Simulation summary

* bixbyite In₂O₃(111) hydroxylated to 3.4 bridging OH groups per nm², band of the O-H stretch of OH bonded to three In (one mode per cell) at the reacting site before the step O-H* + MoO2Cl2 → O-MoO2Cl* + HCl, 1.8 nm² cell: GGA-PBEsol (remark: not checked against measurements; rough, from few k-points) in-plane infrared intensity Ix + Iy per cell 1.0 km/mol
* ordered Hf₀.₅Zr₀.₅O₂ (space group Cmmm), B interstitial: r2SCAN with HSE06 band edges (remark: a lower state may be missing) E_ZPL (hole capture, initial charge -3) 4.39 eV, lattice relaxation energy for hole capture by the -3 charge state 0.95 eV, ⟨ħω⟩ (h⁺ capture, initial q = -3) 59 meV, lower limit of the Huang-Rhys parameter for hole capture at q = -3 16.0, classical hole capture barrier (q = -3) 3.13 eV, FWHM at 300 K of the luminescence from hole capture by a centre of charge -3 0.62 eV
* Cl-terminated Ge(111) with one Cl per top-layer Ge atom, etch step (*Ge)3GeCl + H(g) → (*Ge)2GeHCl + *Ge• (H• breaking the Ge-Ge back bond), 1.25 nm² cell: RPBE//r2SCAN+rVV10 (remark: not checked against measurements; its electronic state is in doubt) reaction energy relative to the separated reactants -0.47 eV
* L12 Al3Sc (space group Pm-3m), Cu on Al's site: RPBE (remark: not checked against measurements) trace of the relaxation volume tensor -3.4 Å³, minimum dE_f/dε over defect orientations for biaxial tensile strain in the (001) plane 16 meV/%, (dE_f/dε_∥)_max over orientations, (001) biaxial strain, tension positive 33 meV/%, strain derivative of the defect formation energy for uniaxial stress along [100] (tensile strain positive), minimum over defect orientations 7 meV/%, dE_f/dε for uniaxial stress ∥ [100] (ε > 0 in tension, max. over orientations) 20 meV/%
* aqueous-phase Si–C scission by HF₂⁻ in the Si(OH)₃-CH₂SiH₃ cluster model of SiC or SiCO, 2 further explicit waters, etchant at 1 mol/L, associative path: ωB97M-V/SMD//B3LYP-D4 (remark: this method missed its lab check) largest free energy barrier at 25 °C measured from the reactants or any preceding minimum 148.1 kJ/mol, log10 of the Eyring rate constant per bond (s⁻¹) at 25 °C and 1 M etchant -13.1, Eyring log(k2/M⁻¹ s⁻¹) per bond at 25 °C and infinite dilution -13.1
* gas-phase dissociative ionization e⁻ + IrCp(C2H4)(CO) → Ir(C2H4)(CO)⁺ + Cp + 2 e⁻: ωB97M-V//ωB97X-D3(BJ) (remark: not checked against measurements) thermochemical threshold at 0 K 11.85 eV
* Cl/Si(100)-(2×1) (1 ML, one Cl per dimer atom), C atom (in C3H6O2; bonded to 2 H and 2 C) of reacted EtCOOH (inserted into a surface Si-Si bond), coverage 0.85 per nm²: r2SCAN ΔSCF on r2SCAN+rVV10 geometries (remark: not checked against measurements; other products may be lower) core-level C 1s binding-energy shift (relative to C bonded to 2 H and 2 C in gaseous EtCOOH) -1.24 eV, initial-state part of the C 1s shift (relative to C bonded to 2 H and 2 C in gaseous EtCOOH) 0.56 eV, final-state (screening) part of the C 1s shift (relative to C bonded to 2 H and 2 C in gaseous EtCOOH) -1.80 eV
* amorphous InGaZnO₄ generated with a cooling rate of 270 K/ps, In atom (bonded to 6 O; 3.76 Å from the defect) (the higher in shift of 2 such) at an O vacancy holding one H (charge +1; as H on metal; the missing O was bonded to 1 In and 3 Zn; nearest metals Zn at 1.9 Å, Zn at 2.3 Å, In at 2.6 Å, Zn at 2.9 Å and Ga at 3.2 Å): r²SCAN (remark: not checked against measurements; a learned potential made the glass; includes a lasting rearrangement of the glass; without the cell's charged background, about 0.2 eV higher per unit of positive charge; with the core hole its sign may differ) In 1s binding energy shift in the initial-state approximation, relative to the In mean in the pristine film -0.09 eV, initial-state In 1s core-level binding energy shift relative to the same atom in the defect-free structure 0.24 eV
* Sr-doped monoclinic Hf₀.₅Zr₀.₅O₂ (P21/c) with Sr on 3.12% of cation sites and charge-compensating vacancies on 1.56% of O sites, clamped to the polar phase's (001) plane at 0% biaxial strain, in its own lowest orientation, one quasi-random Zr16Hf15SrO63 cell: LDA (remark: not checked against measurements) ⟨ε^S⟩, static relative permittivity 18.5, out-of-plane static dielectric constant (constant strain, long axis parallel to the film normal, twofold axis perpendicular to it) 15.5, mean high-frequency relative permittivity 5.11, lowest eigenvalue of the clamped static dielectric tensor 15.2, second-largest principal static permittivity at constant strain 19.7, largest principal static dielectric constant at fixed strain 20.5
* quartz (silica) (space group P3₂21), B–Cu defect pair (B_Si–Cuᵢ), charge +1, spin 1/2, about C1 symmetry, nucleus: O with 1 B at 1.54 Å, 1 Si at 1.66 Å and 1 Cu at 2.00 Å, 2.0 Å from the atom with the most spin: PBEsol on HSE06 geometries a_iso(¹⁷O) -48.8 MHz, anisotropic ¹⁷O hyperfine coupling constant b (A∥ = a + 2b) -16.9 MHz, nuclear quadrupole coupling constant of ¹⁷O 6.71 MHz, atomic spin population (Voronoi partitioning) 0.099 electrons
* gas-phase dissociation CF3CH=CHCF3⁻ → CF3CHCCF3 + H⁻, parent molecule: (E)-1,1,1,4,4,4-hexafluoro-2-butene: ωB97M-V//ωB97X-D3(BJ) (remark: not checked against measurements) dissociation energy at 0 K 4.68 eV
* polar orthorhombic HfO₂ (space group 29) with cation-site Sr at 3.12% and compensating O vacancies on 1.56% of the O sublattice, (001) film at 0% biaxial strain, one quasi-random Hf31SrO63 cell, lowest unconstrained path found for polarization reversal in 32 formula units: r2SCAN+rVV10 V‡ per cation site 33.38 Å³, calculated VBM–CBM gap (at the transition state) 4.2 eV